Calculated properties

Compound & Symmetry & Functional & Result \\
\hline
FeTi4(PO4)6 & C2 & r2SCAN+U & site moments (Fe) 3.55 μB \\
RbLiPuCl5 & C2/c, #15 & r2SCAN+U & site moments (Pu) 4.72 μB \\
LiAcCrH6 & P-6m2, #187 & DFT (r2SCAN) & site moments (Cr) 1.98 μB \\
NpOsPN & P4/nmm & DFT (r2SCAN) & site moments (Np) 2.65 μB; site moments (P) -0.04 μB; site moments (N) -0.23 μB \\
MnZn15 & P-6m2 & DFT (r2SCAN) & site moments (Mn) 3.57 μB \\
SrNi3Ir2 & Cmcm, #63 & DFT (r2SCAN) & site moments (Ir) 0.27 μB \\
Tl2CaCoF6 & R-3m, #166 & r2SCAN+U & site moments (Co) 2.66 μB \\
HfFe6Al6 & Immm & DFT (r2SCAN) & site moments (Hf) -0.18 μB \\
CsCuRhCl6 & C2, #5 & r2SCAN+rVV10 & site moments (Cu) 0.58 μB; site moments (Rh) 0.03 μB \\
CeMn2GeN & Cmcm, #63 & DFT (r2SCAN) & site moments (Ce) 0.91 μB \\
CaCrSiO5 & C2/c, #15 & r2SCAN+U & site moments (Cr) 1.74 μB \\
Ba3Sr3PuO8 & R-3m, #166 & DFT (r2SCAN) & site moments (Pu) 3.57 μB \\
FeNi6Cu & P-6m2, #187 & DFT (r2SCAN) & site moments (Fe) 3.16 μB \\
KGeVSe3 & P21/m, #11 & r2SCAN+rVV10 & site moments (V) 1.86 μB \\
LiAg2RuF8 & P2/m, #10 & DFT (r2SCAN) & site moments (Ag) 0.19 μB; site moments (Ru) 1.39 μB \\
K3ThF8 & Pm-3m, #221 & DFT (r2SCAN) & site moments (F) 0.13 μB \\
LaCo4Ge2 & P42/mnm & DFT (r2SCAN) & site moments (La) -0.09 μB; site moments (Co) 1.65 μB \\
La2NiAlO6 & C2/m, #12 & r2SCAN+U & site moments (Ni) 1.03 μB \\
SrEu2AsCl3 & P4/mmm, #123 & r2SCAN+rVV10 & site moments (Eu) 6.85 μB; site moments (As) -0.08 μB \\
PaPu2F11 & Ibam, #72 & r2SCAN+U & site moments (Pa) 0.08 μB; site moments (Pu) 4.31 μB \\
FrCuVF6 & Imma & r2SCAN+U & site moments (V) 1.51 μB \\
V2Co9Ga & P4/mmm, #123 & DFT (r2SCAN) & site moments (V) -1.18 μB; site moments (Ga) -0.07 μB \\
LiCrF4 & I41md, #109 & r2SCAN+U & site moments (Cr) 2.37 μB \\
Ni3VSe4 & P-43m, #215 & DFT (r2SCAN) & site moments (Ni) 0.72 μB; site moments (V) 0.10 μB; site moments (Se) 0.08 μB \\